Simulation summary

## Sn3SiCGe3 (Amm2)
HSE06 hybrid DFT results
mean density of states in a window of roughly ±0.4 eV centred on EF: 0.148 states/eV per atom

## Al2B (P-3m1)
r2SCAN meta-GGA results
volume: 12.6 Å³ per atom